Within r²SCAN+rVV10, La3ZrSb5 (lanthanum zirconium antimonide) (P63/mcm) is found to have a formation energy of -1.25 eV/atom. Within HSE06 hybrid DFT, LaMoO4 (P21/c) is found to have a formation energy of -2.65 eV/atom. Within r²SCAN+rVV10, Rb2W3O9(TeO3) (P31c) is found to have a formation energy of -2.20 eV/atom. V2C (vanadium carbide) (P-3m1) was studied in r²SCAN+D4, where its formation energy equals -0.58 eV/atom. Experiment gives V2C (phase not stated) a formation enthalpy of -147.4 kJ/mol. Within r2SCAN meta-GGA, MnAl2Si (manganese aluminum silicide) (P21/c) is found to have a formation energy of -0.16 eV/atom. Within r²SCAN+U, Mg3FeO4 (magnesium iron oxide) (Pm-3m) is found to have a formation energy of -2.63 eV/atom. Within r²SCAN+rVV10, Sr2Au3As (Imm2) is found to have a formation energy of -0.87 eV/atom. Within r2SCAN meta-GGA, Zr5AlSb3 (zirconium aluminum antimonide) (P63/mcm) is found to have a formation energy of -0.80 eV/atom. MgP4O6Cl10 (P-1) was studied in r²SCAN+rVV10, where its formation energy equals -1.65 eV/atom. Within r2SCAN meta-GGA, the Rb-Rh-Pb compound RbRhPb4 (I4/mcm) is found to have a formation energy of -0.21 eV/atom. Ba3GeO5 (I4/mcm) was studied in r2SCAN meta-GGA, where its formation energy equals -2.74 eV/atom. Within r2SCAN meta-GGA, In3PTe3 (Pmn21) is found to have a formation energy of -0.41 eV/atom. Within r2SCAN meta-GGA, Ba4Nb2O9 (P-62m) is found to have a formation energy of -3.13 eV/atom. Within r2SCAN meta-GGA, Sc2Cu2P3 (scandium copper phosphide) (R-3m) is found to have a formation energy of -1.03 eV/atom. CuNi2Mn3(PO4)6 (R3) was studied in r2SCAN meta-GGA, where its formation energy equals -2.01 eV/atom. Within r2SCAN meta-GGA, the Mn-Ni-Sn compound Mn5Ni8Sn3 (R-3m) is found to have a formation energy of -0.24 eV/atom. Within HSE06+D3, chalcopyrite ZnSnAs2 is found to have a formation energy of -0.22 eV/atom. When it is measured, the formation enthalpy is -58.6 kJ/mol, or -0.152 eV/atom. Within r2SCAN meta-GGA, the Lu-Pt-Ga compound Lu3Pt2Ga9 (Imm2) is found to have a formation energy of -0.67 eV/atom. the Pr-Cu-Sn compound PrCu2Sn2 (P4/nmm) was studied in r2SCAN meta-GGA, where its formation energy equals -0.46 eV/atom. TaV2C (tantalum vanadium carbide) (C2/m) was studied in r2SCAN meta-GGA, where its formation energy equals -0.41 eV/atom. Within r2SCAN meta-GGA, Ba3Cu4Sb4 (C2/m) is found to have a formation energy of -0.68 eV/atom. MgFeVMo3O14 (P1) was studied in r²SCAN+U, where its formation energy equals -2.08 eV/atom. the Co-Ga-Al compound CoGa2Al6 (P-1) was studied in r2SCAN meta-GGA, where its formation energy equals -0.06 eV/atom. monoclinic ScOF (P21/c) was studied in HSE06 hybrid DFT, where its formation energy equals -3.95 eV/atom. Ag2HgGeSeS3 (Cm) was studied in r²SCAN+rVV10, where its formation energy equals -0.26 eV/atom. TlSrCl3 (thallium strontium chloride) (Pnma) was studied in r²SCAN+rVV10, where its formation energy equals -2.20 eV/atom. Within r²SCAN+rVV10, GaSiAs (Imm2) is found to have a formation energy of -0.24 eV/atom. Ca4S3 (calcium sulfide) (I-43d) was studied in r²SCAN+rVV10, where its formation energy equals -1.78 eV/atom. Within MS2, D019 MgCd3 (P63/mmc) is found to have a formation energy of -0.07 eV/atom. As measured, it has a formation enthalpy of -20.8 kJ/mol for MgCd3 (298 K). Within r²SCAN+rVV10, Rb5AuI4 (I4/mmm) is found to have a formation energy of -1.39 eV/atom. Within r²SCAN+rVV10, Ga3S4 (gallium sulfide) (P-43m) is found to have a formation energy of -0.63 eV/atom. Cs2PtS2 (cesium platinum sulfide) (Immm) was studied in r²SCAN+rVV10, where its formation energy equals -1.12 eV/atom.